Computed values

According to r2SCAN+rVV10, TlMgSbS3 [P21/m, #11] has an electron effective mass of 0.50 m_e.
At the r2SCAN+U level, Mn2OF3 [Pnma, #62] shows an electron effective mass of 5.20 m_e.
At the r2SCAN+rVV10 level, cesium silver gold selenide (CsAgAu2Se2) [C2/m, #12] shows an electron effective mass of 0.39 m_e.
At the r2SCAN level, lithium niobium oxide (Li8NbO6) [P-1, #2] shows an electron effective mass of 6.90 m_e.
According to r2SCAN+rVV10, Ca3SbBr3 [Pm-3m, #221] has an electron effective mass of 0.52 m_e.
At the r2SCAN+rVV10 level, potassium promethium selenide (KPmSe2) [R-3m, #166] shows an electron effective mass of 0.52 m_e.
At the r2SCAN+rVV10 level, RbGeCl5 [Imm2, #44] shows an electron effective mass of 1.20 m_e.
At the r2SCAN+rVV10 level, C4H4ClN3 [Cmce, #64] shows an electron effective mass of 1.90 m_e.